DFT results

- PtK3H5 [P4/mbm]: r2SCAN K root mean square displacement (1D RMSD) at 298 K 0.171 Å, Pt root mean square displacement (1D RMSD) at 298 K 0.130 Å, H root mean square displacement (1D RMSD) at 298 K 0.229 Å
- MgCoF4 [I41md]: r²SCAN+U Mg root mean square displacement (1D RMSD) at 298 K 0.080 Å, Co root mean square displacement (1D RMSD) at 298 K 0.078 Å, F root mean square displacement (1D RMSD) at 298 K 0.099 Å
- CoLa2Ba2Te2O12 [R-3]: r²SCAN+U Ba root mean square displacement (1D RMSD) at 298 K 0.089 Å, La root mean square displacement (1D RMSD) at 298 K 0.073 Å, Co root mean square displacement (1D RMSD) at 298 K 0.071 Å, Te root mean square displacement (1D RMSD) at 298 K 0.059 Å, O root mean square displacement (1D RMSD) at 298 K 0.092 Å
- CoMg5O6 [C2/m]: r²SCAN+U Mg root mean square displacement (1D RMSD) at 298 K 0.064 Å, Co root mean square displacement (1D RMSD) at 298 K 0.060 Å, O root mean square displacement (1D RMSD) at 298 K 0.064 Å
- RhSbP [P21/c]: r2SCAN Rh root mean square displacement (1D RMSD) at 298 K 0.055 Å, Sb root mean square displacement (1D RMSD) at 298 K 0.062 Å, P root mean square displacement (1D RMSD) at 298 K 0.065 Å
- Ca2SrBaSe4 [P2/m]: r²SCAN+rVV10 Ba root mean square displacement (1D RMSD) at 298 K 0.094 Å, Sr root mean square displacement (1D RMSD) at 298 K 0.099 Å, Ca root mean square displacement (1D RMSD) at 298 K 0.100 Å, Se root mean square displacement (1D RMSD) at 298 K 0.096 Å
- trilithium niobate [I-43m]: r2SCAN Li root mean square displacement (1D RMSD) at 298 K 0.117 Å, Nb root mean square displacement (1D RMSD) at 298 K 0.064 Å, O root mean square displacement (1D RMSD) at 298 K 0.079 Å
- ZrIr [Cmcm]: r2SCAN Zr root mean square displacement (1D RMSD) at 298 K 0.067 Å, Ir root mean square displacement (1D RMSD) at 298 K 0.072 Å
- NaRbS [P4/nmm]: r²SCAN+rVV10 Rb root mean square displacement (1D RMSD) at 298 K 0.149 Å, Na root mean square displacement (1D RMSD) at 298 K 0.132 Å, S root mean square displacement (1D RMSD) at 298 K 0.121 Å
- Co2CaSi2 [I4/mmm]: r2SCAN Ca root mean square displacement (1D RMSD) at 298 K 0.075 Å, Co root mean square displacement (1D RMSD) at 298 K 0.063 Å, Si root mean square displacement (1D RMSD) at 298 K 0.069 Å
- Sn2Cu4Sr [I4/mcm]: r2SCAN Sr root mean square displacement (1D RMSD) at 298 K 0.103 Å, Cu root mean square displacement (1D RMSD) at 298 K 0.111 Å, Sn root mean square displacement (1D RMSD) at 298 K 0.094 Å
- CuBi2F12 [P-1]: r²SCAN+rVV10 Bi root mean square displacement (1D RMSD) at 298 K 0.104 Å, Cu root mean square displacement (1D RMSD) at 298 K 0.106 Å, F root mean square displacement (1D RMSD) at 298 K 0.139 Å